formula & symmetry & system & theory & remark & result \\
\hline
rutile SnO2 & P42/mnm & Ga on Sn's site & DD-RSH-CAM & the carriers may be the host's own; a charge may not be stable; this method missed its lab check & maximum stable charge state 1 e \\
Sn4As3 & R-3m & r2SCAN structure & LAK + Boltzmann transport with a constant mean free path & not checked against measurements; without dispersion, so weakly bound layers or chains may lie too far apart & transverse ordinary magnetoresistance Δρ/ρ_0 (three-axis mean, B × mean free path = 100 T·nm) 4.5 %; transverse ordinary magnetoresistance Δρ/ρ_0 (three-axis mean, B × mean free path = 1000 T·nm) 92 %; orbital contribution to the longitudinal magnetoresistance at Bλ = 100 T nm, averaged over x, y and z 2.3 %; orbital contribution to the longitudinal magnetoresistance at Bλ = 1000 T nm, averaged over x, y and z 47 % \\
reaction Co(acac)2* → Co(CH3C(O)CHC(CH2)O)(acac)* + H* on Co/Si-terminated CoSi(100) & - & acac: acetylacetonate & optB88-vdW//rev-vdW-DF2 & this method puts whole depositions too far uphill & reaction energy at infinite separation of the adsorbed species 0.37 eV \\
alpha-quartz silicon(IV) oxide & - & point defect P_{O}, net spin moment: 1 μB for charge +4, 0 μB for charge +3, metastable defect configuration for charge +3 & HSE06 hybrid DFT & it has rearranged away from the named sites; one charge is never the lowest (negative U); a lower electronic state was found; an unsure charge correction; such values missed their lab check & relaxation energy in charge state +4, from the equilibrium geometry of charge state +3 1.16 eV; HR factor, q = +4, starting at the q = +3 geometry 25; effective vibrational energy ħΩ of the charge +4 state along the +4/+3 configuration coordinate 37 meV; relaxation energy in charge state +3, from the equilibrium geometry of charge state +4 1.14 eV; HR factor, q = +3, starting at the q = +4 geometry 27; effective vibrational energy ħΩ of the charge +3 state along the +4/+3 configuration coordinate 34 meV \\
amorphous InGaZnO4 of low density (4.75 g/cm³) & - & O atom (bonded to 4 In; 2.64 Å from the defect) at an O vacancy (charge 0; the missing O was bonded to 3 In; nearest metals In at 1.9 Å, In at 2.1 Å, In at 2.4 Å, Ga at 3.3 Å and Ga at 3.6 Å) & LAK on r2SCAN geometries & such values missed their lab check; a learned potential made the glass & ¹⁷O C_Q -3.37 MHz \\
wurtzite Al0.75Sc0.25N with Be on 6.25% of the cation sites and compensating vacancies on 2.08% of the N sites & - & unstressed, disorder represented by a single Al33Sc12Be3N47 quasirandom cell & HSE06 on r2SCAN+rVV10 geometries & this method missed its lab check & computed energy gap (counting any defect levels) 3.36 eV \\
gas-phase reaction SiCl3(CH2CH2CH3) + SiH3OH → SiCl2(OSiH3)(CH2CH2CH3) + HCl & - & second reactant: a molecular model of a lone silanol, in its smallest model; surface modeled: silica & ωB97X-D3(BJ) & - & d(Si–O) of the new bond in the first product 1.62 Å; Mayer bond order between the newly bonded Si and O atoms in the first product 1.22; q(Si) at the reaction center of product 1 (Hirshfeld) 0.43 e; length of the newly formed H–Cl bond in the second product 1.28 Å; Mayer bond order of the second product's new hydrogen–chlorine bond 0.99 \\
otherwise hydrogen-covered silicon (001)-(2×1) surface with SB steps in the nonrebonded configuration & - & reaction PH2* + H* → PH* + H2(g) (elimination from an adsorbed fragment; the group's H leaves with the other site's H, and its P atom bonds to that site) at two neighbouring atoms of a step's edge (Si-PH2 and Si-H), 4.73 nm² surface cell & HSE06-D3(BJ)//r2SCAN+rVV10 with a CCSD(T) cluster correction & not checked against measurements & net reaction energy to the desorbed, separated products 1.24 eV; reaction energy to the adsorbed products, before desorption 1.18 eV; E_des of the gaseous product 0.07 eV \\
water attack on the SiN_x model cluster Si(NHSiH3)(NH2)2-NH2 in the aqueous phase with rupture of the Si–N bond & - & associative pathway in pure water, 3 extra explicit H2O & LC-ωPBE-D3(BJ)/SMD//B3LYP-D4 & this method missed its lab check & free energy of the Si–N bond-breaking transition state TS4 relative to the isolated reactants at 25 °C -9.8 kJ/mol; free energy of the product complex with respect to the isolated reactants at 25 °C -54.4 kJ/mol \\
GaN (wurtzite), Dy content 16.7% of cation sites & - & unstressed, disorder represented by a single Ga40Dy8N48 quasirandom cell & r2SCAN+rVV10 & not checked against measurements & a-axis lattice constant 3.284 Å; c 5.253 Å \\
hydroxylated m-HfO2(-111) surface (OH coverage: 2.3 nm⁻² terminal, 2.3 nm⁻² bridging) & - & band of the bend of OH bonded to Hf (one mode per cell) at the reacting site before the step OH* + CF3COOH → O2CCF3* + H2O, cell area 1.3 nm² & rev-vdW-DF2 & such values missed their lab check in r2SCAN+rVV10 & harmonic vibrational wavenumber ν̃ 679 cm^-1 \\
rutile cell of 8 TiO2 formula units with 2 Ti replaced with Al and 2 Li inserted interstitially & - & lowest in energy of the arrangements tried, relaxed to σ_ij = 0, C2 space group, indexed on the ideal rutile cell with a ≤ b & r2SCAN+rVV10 & this method missed its lab check; undoped rutile TiO2 comes out much too soft & ω_soft (E ∥ a) 210 cm^-1; soft-mode frequency ω_s in the b direction 210 cm^-1; soft-mode frequency along the c axis 167 cm^-1; relative contribution of the soft mode to the lattice dielectric constant along a 0.38; Δε_soft/ε_ion along b 0.27; relative weight of the soft mode in the phonon part of the permittivity (E ∥ c) 0.31 \\
O at the Cu/rock-salt TaN coincidence interface (Cu(111) ∥ TaN(111), Ta-terminated) & - & A = 0.72 nm² per solute, coincidence lattice of 13:9 surface meshes, azimuthal rotation 13.9°, TaN strained by -2.3% and -2.3% & r2SCAN meta-GGA & not checked against measurements; an idealized interface, with no sites tried inside the TaN; the partner has distorted; the conductor would break within itself first & surface segregation energy of an interstitial solute from bulk Cu onto the TaN fracture surface (< 0 when bound) -5.70 eV \\
cyclo[CCCH(O)CHCHCH] adsorbed on Mo(110) & - & - & RPBE//rev-vdW-DF2 & the same calculation in rev-vdW-DF2 missed its lab check & ΔE_f (vs. H2O(g), CH4(g), H2(g)) 7.43 eV \\
Pd5AgP & P4/mmm & r2SCAN structure & HSE06 hybrid DFT & - & average carrier speed at the Fermi level 7.95 ×10⁵ m/s \\
single Mo atom on free-standing monolayer 1H-WS2 with a V_WS3 vacancy complex (one W and three neighbouring S, cut from the upper face) & - & adsorption from the upper side, 77 sheet atoms per supercell & r2SCAN+rVV10 & - & highest occupied eigenvalue aligned to the electrostatic vacuum potential on the atom's side -5.55 eV; LUMO energy relative to the vacuum level on the atom's side -4.92 eV \\